1. cubic Ta4BaLi3O12 [Im-3], point defect V_Li^{0}, 40-site supercell: vdW-DF-cx (remark: doubtful: the average over energy may be far from the value at the Fermi level itself, and can even change the other way) D(E) averaged from about 0.4 eV below to about 0.4 eV above E_F 0.105 states/eV per atom
2. Ru3WNi2Cu2Al8 [Fmmm]: HSE calculated band gap E_g 0.00 eV
3. monoclinic ordered Hf0.5Ti0.5S1.25Se0.75 [Pm], point defect Te_Se (site 1 of 3), on 1 of 6 sublattice sites: HSE06+D3(BJ) ΔE_sub 0.92 eV
4. Ba2SrAg [Pnma], (010) surface, 11.1 Å film: HSEsol (remark: doubtful: it includes the strain energy of another functional's geometry) specific surface energy 0.38 J/m^2